HSE06 on r2SCAN geometries run on amorphous phase of In-Ga-Zn-O with 1:3:6 cation stoichiometry, Zn atom (bonded to 3 O and 1 H; to 4 O without the defect; 1.69 Å from the defect) at interstitial H (charge -1; as H on metal; nearest metals Zn at 1.6 Å, Zn at 1.7 Å, Zn at 2.7 Å, Zn at 3.0 Å and Zn at 3.0 Å) (remark: such values missed their lab check; a learned potential made the glass; usually not the lowest form at this charge; the sign means little, as η is near 1) finished: ⁶⁷Zn NQCC (C_Q) = 23.1 MHz